| crystal | space group | system | experiment | theory | remark | result |
|---|---|---|---|---|---|---|
| Cd6S5Te | R3, rhombohedral | uniaxial [1-100] strain of +1%, laterally clamped | - | HSE06 | - | calculated smallest valence-to-conduction band gap at the same k-point 1.861 eV; orientationally averaged effective hole mass (harmonic average) 0.406 m_0; strain energy per atom 0.402 meV atom⁻¹; uniaxial stress (tension positive) 0.786 GPa |
| Na2Se5 | C2/m, monoclinic | [001]–[010] shear strain: +1.5% | - | HSE06 | - | calculated smallest valence-to-conduction band gap at the same k-point 1.615 eV; optical transition energy (median) 3.554 eV; strain energy per atom 0.053 meV atom⁻¹; shear stress τ 0.054 GPa |
| Ge4SSeTe2 | Fmm2, orthorhombic | - | - | HSE06 | - | calculated smallest valence-to-conduction band gap at the same k-point 0.412 eV |
| ruthenium sesquisilicide | P-4c2, tetragonal | using the Pt2Si3 cell parameters | unstrained Ru2Si3 (tetragonal, P-4c2): band gap = 0.44 eV (high-temperature phase, above 1200 K, high-temperature resistivity) | GGA-PBEsol | doubtful: the gap is so narrow that the bands may be crossed or inverted | calculated smallest valence-to-conduction band gap at the same k-point 0.084 eV |
| 2H-SiC | P63mc | - | SiC (cubic, F-43m): smallest direct gap = 6.0 eV (300 K) | HSE06@PBE | - | calculated smallest valence-to-conduction band gap at the same k-point 5.081 eV |
| Hf2SnSiO8 | P2/m | - | - | HSE06 | - | calculated smallest valence-to-conduction band gap at the same k-point 4.044 eV |
| zinc-blende cadmium selenide | F-43m, cubic | ε_biax = +0.8% in the (110) plane | unstrained CdSe (sphalerite, F-43m): band gap = 1.7 eV (300 K, direct) | evGW0@r2SCAN | - | calculated smallest valence-to-conduction band gap at the same k-point 1.575 eV |
| Al7As3Sb4 | R3 | - | - | SOGGA11 | - | calculated smallest valence-to-conduction band gap at the same k-point 1.298 eV |
| Rb2ZnHgF6 | Fm-3m | - | - | QSGW | - | calculated smallest valence-to-conduction band gap at the same k-point 6.665 eV |
| C10H8N2 | P2_1/c, monoclinic | - | - | evGW0@r2SCAN | - | calculated smallest valence-to-conduction band gap at the same k-point 5.830 eV |
| PbGeSi4N8 | I-4 | +3% shear strain between [100] and [001] | - | HSE06 | - | calculated smallest valence-to-conduction band gap at the same k-point 3.536 eV; strain energy per atom 4.902 meV atom⁻¹; shear stress τ 4.777 GPa |
| Ga5As2Sb3 | I-4m2, tetragonal | uniaxial [110] strain of +2.4%, laterally clamped | - | r2SCANh | - | calculated smallest valence-to-conduction band gap at the same k-point 0.584 eV |
| Sc2STe2 | R-3m, rhombohedral | - | - | HSE06 | - | calculated smallest valence-to-conduction band gap at the same k-point 1.530 eV |
| Ba2Mg2Sb3 | C2/m, monoclinic | uniaxial strain ε = +0.5% along [001] | - | HSE06 | - | calculated smallest valence-to-conduction band gap at the same k-point 0.804 eV; strain energy per atom 0.156 meV atom⁻¹; uniaxial stress (tension positive) 0.314 GPa |
| Be8CoIrAl2 | P-4m2 | -1% uniaxial strain along [100] | - | PBEsol0 | doubtful: the k-points may have missed a band edge, or a crossing of bands | calculated smallest valence-to-conduction band gap at the same k-point 1.635 eV |
| C4H6O2 | Fdd2, orthorhombic | - | - | PBEsol+D3(BJ) | - | calculated smallest valence-to-conduction band gap at the same k-point 4.812 eV |